Computed values

According to r2SCAN, Ir at the Ga position in corundum-type Ga2O3 (remark: the spin is unsure) has an on-site magnetic moment of Ir in the +1 charge state, integrated over the PAW sphere of 0.70 μ_B.